DFT results

magnesium oxide (P6₃/mmc), hole-type charge carriers | HSE06 + spin-orbit coupling | thermopower S with 1e+18 carriers/cm³ at 600 K: 772 μV/K | thermopower S with 1e+19 carriers/cm³ at 600 K: 573 μV/K | thermopower S with 1e+20 carriers/cm³ at 600 K: 377 μV/K | thermopower S with 1e+21 carriers/cm³ at 600 K: 193 μV/K
SrNiTeO6 (P312), holes | HSE06 + spin-orbit coupling (remark: The holes are so heavy that they may hop rather than move in bands, which the calculation assumes) | thermopower S with 1e+18 carriers/cm³ at 600 K: 856 μV/K | thermopower S with 1e+19 carriers/cm³ at 600 K: 657 μV/K | thermopower S with 1e+20 carriers/cm³ at 600 K: 459 μV/K | thermopower S with 1e+21 carriers/cm³ at 600 K: 262 μV/K
Ba₅Nb₂O₁₀ (Cmc2₁), conduction-band electrons | r²SCAN + spin-orbit coupling | thermopower S with 1e+18 carriers/cm³ at 600 K: -620 μV/K | thermopower S with 1e+19 carriers/cm³ at 600 K: -422 μV/K | thermopower S with 1e+20 carriers/cm³ at 600 K: -233 μV/K | thermopower S with 1e+21 carriers/cm³ at 600 K: -80 μV/K
Na₂MgPb (P6₃/mmc), conduction-band electrons | HSE06 + spin-orbit coupling | thermopower S with 1e+19 carriers/cm³ at 600 K: -9 μV/K
zircon-type cerium(IV) silicate, conduction-band electrons | HSE06 + spin-orbit coupling (remark: The electrons are so heavy that they may hop rather than move in bands, which the calculation assumes) | thermopower S with 1e+18 carriers/cm³ at 600 K: -892 μV/K | thermopower S with 1e+19 carriers/cm³ at 600 K: -694 μV/K | thermopower S with 1e+20 carriers/cm³ at 600 K: -495 μV/K | thermopower S with 1e+21 carriers/cm³ at 600 K: -296 μV/K